orthorhombic potassium samarium copper selenide (KSm<sub>2</sub>CuSe<sub>4</sub>) in Cmcm, orthorhombic
functional: r2SCAN meta-GGA
calculated density: 5.59 g cm⁻³
energy above the convex hull of competing phases: -19 meV/atom

tetragonal LuPdAu intermetallic in I4mm, tetragonal
functional: r2SCAN meta-GGA
V/N: 19 Å^3/atom

monoclinic sodium cobalt aluminum oxide (Na<sub>7</sub>Co<sub>3</sub>Al<sub>4</sub>O<sub>14</sub>) in C2/m, monoclinic
functional: the Bethe-Salpeter equation (on r2SCAN's bands)
BSE binding energy of the lowest singlet exciton: 2.529 eV
splitting between the lowest singlet and the lowest bright exciton: 1682 meV
energy spacing from the lowest singlet exciton (S<sub>1</sub>) to the first nondark one: 1299 meV
total oscillator strength of the lowest bright exciton: 0.13 per nm³
oscillator strength f of the lowest-energy bright exciton, maximized over light polarization: 0.4 per nm³
exciton singlet–triplet splitting: 720.2 meV

Ti4GaC3 in R-3m
functional: phonons alone in PBEsol, at 300 K
electron mean free path at 300 K: 12.6 nm

ThIrSb in F-43m
functional: HSE06 hybrid DFT
theoretical minimum direct band gap: 1.14 eV

orthorhombic strontium calcium silver oxide (Sr<sub>2</sub>CaAg<sub>2</sub>O<sub>5</sub>) in Immm, orthorhombic
functional: r2SCAN+rVV10, for the best-conducting or the mean polarisation
photon energy for an interband contribution of 1 to the imaginary permittivity (light polarized along the best-conducting direction or polarization-averaged): 1.94 eV
lowest plasmon excitation energy (polarization-averaged or polarized along the best-conducting direction): 2.57 eV

tetragonal Cs<sub>2</sub>OsO<sub>2</sub>F<sub>4</sub> in I4/mmm, tetragonal
functional: r2SCAN+rVV10
calculated density: 5.25 g cm⁻³
energy above the convex hull of competing phases: 21 meV/atom
energy of cohesion: 4.43 eV/atom

trigonal InPbPSe in P3m1, trigonal
functional: HSE06 hybrid DFT
theoretical minimum direct band gap: 0.95 eV

tetragonal ScNi<sub>4</sub>Be<sub>8</sub> intermetallic in I4/mmm, tetragonal
functional: r2SCAN meta-GGA
net transport spin polarization along the majority-spin direction: 0.0 %
minimum plasma energy ħω_p over all directions: 4.56 eV
largest principal plasma frequency: 5.57 eV
ρλ product: 9.3 10⁻¹⁶ Ω m²
resistivity–mean free path product along the most favorable axis: 8.6 10⁻¹⁶ Ω m²
highest ρλ among the transport axes: 11.1 10⁻¹⁶ Ω m²

trigonal YSiCl in P-3m1, trigonal
functional: r2SCAN+rVV10, for the best-conducting or the mean polarisation
lowest plasmon excitation energy (polarization-averaged or polarized along the best-conducting direction): 11.17 eV

orthorhombic Tl<sub>3</sub>SeCl in Pnma, orthorhombic
functional: r2SCAN+rVV10
V/N: 31 Å^3/atom

klockmannite copper(II) selenide
functional: r2SCAN meta-GGA
calculated density: 5.95 g cm⁻³
energy of cohesion: 3.39 eV/atom
density of states at the Fermi energy: 0.29 per eV per atom
expt.: density 6.122 g/cm³ (klockmannite, 298 K, X-ray density), cohesive energy 603 kJ/mol (heats of formation)

monoclinic FeGeSe<sub>2</sub> in Pc, monoclinic
functional: r2SCAN, averaged at 300 K
mean hole effective mass m<sub>h</sub>*: 0.24 mₑ

CrSe in P42/mmc
functional: r2SCAN+rVV10
ΔE<sub>f</sub>: -0.5 eV/atom

hexagonal ZrIBr in P-6m2, hexagonal
functional: r2SCAN+rVV10
theoretical E<sub>g</sub>: 0.6 eV

ThPtP in P-6m2
functional: DFT (PBEsol)
calculated density: 12.80 g cm⁻³
density of states at the Fermi energy: 0.66 per eV per atom

CsK2As in Fm-3m
functional: the Wannier-Mott model (on r2SCAN's masses and permittivity)
Wannier-Mott exciton radius: 23.1 Å
E<sub>b</sub> (Wannier-Mott): 0.051 eV

alpha′-calcium borohydride in I-42d, tetragonal
functional: r2SCAN meta-GGA
magnetic moment: 0.0 μ_B/atom

tetragonal CaPd<sub>2</sub>Ga<sub>2</sub> intermetallic in I4/mmm, tetragonal
functional: DFT (PBEsol)
V/N: 19 Å^3/atom

tetragonal lithium yttrium phosphide (Li<sub>2</sub>YP<sub>2</sub>) in I4/mmm, tetragonal
functional: r2SCAN meta-GGA
magnetic moment: 0.0 μ_B/atom

hexagonal LiGeF<sub>3</sub> in P6<sub>3</sub>mc, hexagonal
functional: DFT (PBE)
V/N: 14 Å^3/atom

orthorhombic tungsten oxytrichloride (WOCl<sub>3</sub>) in Immm, orthorhombic
functional: r2SCAN meta-GGA
calculated density: 4.26 g cm⁻³
energy above the convex hull of competing phases: -7 meV/atom
energy of cohesion: 4.37 eV/atom

monoclinic Li<sub>2</sub>CeIBr<sub>5</sub> in Cm, monoclinic
functional: HSE06 hybrid DFT
theoretical minimum direct band gap: 2.20 eV

ZrGeAs in P4/nmm
functional: DFT (PBEsol)
calculated density: 7.19 g cm⁻³
density of states at the Fermi energy: 0.32 per eV per atom